{"formula": "a-SiO2 with an OH site density of 4.1 sites/nm²", "case": "reaction C5H9O2* + H2 → tBuCOOH + H* at a full inhibitor layer of pivalic acid (bound by tBuCOOH + OH* → C5H9O2* + H2O; 2.8 per nm²), 1.45 nm² cell, gas at 10 Pa", "xc": "transition-state theory on rev-vdW-DF2//r2SCAN+rVV10", "remark": "r2SCAN+rVV10 missed its lab check on layers' densities and losses; one patch of a glass that a learned potential made; the slab has a lower form", "E_a(from adsorbed state, 250 °C) in the Arrhenius rate law [eV]": 1.82, "log10(k/s⁻¹) from the adsorbed state at 250 °C": -7.7, "log10(k_rev/s⁻¹) at 250 °C": 2.0, "log10 γ (γ = reaction probability per collision) at 250 °C": -20.0}
{"formula": "a-Al2O3 with an OH site density of 7.2 sites/nm²", "case": "reaction [C6H6N]* + HfCl4 → Cl* + [C6H6N]HfCl3 at a full inhibitor layer of aniline (bound by aniline + OH* → C6H6N* + H2O; 4.5 per nm²), 1.11 nm² cell, gas at 10 Pa", "xc": "transition-state theory on optB88-vdW//r2SCAN+rVV10", "remark": "not checked against measurements; from a constrained structure, not a true saddle; one patch of a glass that a learned potential made; the constraint may raise the top; the slab has a lower form; the true top may be higher; with estimated vibrations", "E_a(from adsorbed state, 250 °C) in the Arrhenius rate law [eV]": 2.31, "log10(k/s⁻¹) from the adsorbed state at 250 °C": -9.7, "log10 γ (γ = reaction probability per collision) at 250 °C": -22.9}
{"formula": "β-Si3N4(0001) with 6.0 Si-H/nm² and 6.0 NH/nm²", "case": "reaction Si-H* + SiMe3(NMe2) → Si-NMe2* + SiHMe3 (SiMe3(NMe2) = (dimethylamino)trimethylsilane), 1.50 nm² cell, gas at 10 Pa", "xc": "transition-state theory on rev-vdW-DF2//r2SCAN+rVV10", "remark": "this method missed its lab check on sticking probabilities; with estimated vibrations", "E_a(from adsorbed state, 250 °C) in the Arrhenius rate law [eV]": 2.18, "log10(k/s⁻¹) from the adsorbed state at 250 °C": -10.7, "log10(k_rev/s⁻¹) at 250 °C": -7.5, "log10 γ (γ = reaction probability per collision) at 250 °C": -24.3}
{"formula": "clean tungsten (110) surface", "case": "reaction Zr(NMe2)4 → C8H23N4Zr* + H* (by C-H scission; Zr(NMe2)4 = tetrakis(dimethylamido)zirconium) at a full inhibitor layer of acetylacetone (enol) (bound by Hacac → C5H7O2* + ½ H2; 2.7 per nm²), 1.48 nm² cell, gas at 10 Pa", "xc": "transition-state theory on r2SCAN+rVV10", "remark": "not checked against measurements; an unconfirmed saddle; with estimated vibrations", "E_a(from adsorbed state, 250 °C) in the Arrhenius rate law [eV]": 1.83, "log10 of the pre-exponential factor for the reaction from the adsorbed state in s⁻¹ at 250 °C": 8.0, "log10(k/s⁻¹) from the adsorbed state at 250 °C": -9.7, "log10 γ (γ = reaction probability per collision) at 250 °C": -22.2}